DFT results

transition-state theory on optB88-vdW//r²SCAN+rVV10 predicts that tetrakis(dimethylamido)hafnium adsorbed on bare C54-TiSi2(001) (1.57 nm² cell, gas at 10 Pa) (remark: not checked against measurements; the slab has a lower form) has a log10(equilibrium coverage) of the molecularly adsorbed species at 250 °C, as a fraction of sites and with reactions neglected of 0.0.

HSE06 on r²SCAN geometries predicts that a Ga atom (neighbours O at 1.82, 1.87 and 1.88 Å; H at 1.53 Å; nearest metal Ga at 3.02 Å; 1.53 Å from the defect) at an O vacancy holding one H (charge -1; as H on metal; the missing O was bonded to 1 In and 2 Ga; nearest metals Ga at 1.6 Å, In at 1.6 Å, Ga at 2.2 Å, In at 3.1 Å and Ga at 3.6 Å) in amorphous InGaZnO4 cooled from the melt at 3 K/ps (remark: such values missed their lab check; a learned potential made the glass; metals trap two of the electrons, and in HSE06 such forms are almost never as stable as charge +1) has a ⁷¹Ga quadrupolar coupling constant C_Q of 19.2 MHz and an EFG asymmetry parameter η of 0.86.